crystal, symmetry, case, theory, remark, result
V2N, "P-31m, no. 162", "Ru impurity, chemical-potential range limited by precipitation of the pure elements or by vacancies forming spontaneously, without other compounds as competing phases", PBEsol on r2SCAN geometries, the same calculation in r2SCAN missed its lab check; this route is in doubt, "equilibrium activation energy for diffusion by the V vacancy mechanism, relative to its most stable site (V-rich limit) 5.38 eV; activation energy for V-vacancy-mediated diffusion at equilibrium under N-rich conditions, referenced to the most stable site 3.69 eV"
VN, "P-6m2, no. 187", "Cu impurity, chemical-potential range limited by precipitation of the pure elements or by vacancies forming spontaneously, without other compounds as competing phases", optB86b-vdW on r2SCAN geometries, the same calculation in r2SCAN missed its lab check; this route is in doubt, "equilibrium activation energy for diffusion by the V vacancy mechanism, relative to its most stable site (V-rich limit) 6.71 eV; activation energy for N-vacancy-mediated diffusion at equilibrium under V-rich conditions, referenced to the most stable site 4.59 eV; activation energy for V-vacancy-mediated diffusion at equilibrium under N-rich conditions, referenced to the most stable site 3.97 eV; equilibrium activation energy Q for diffusion via N vacancies in the N-rich limit, measured from its lowest-energy site 12.79 eV"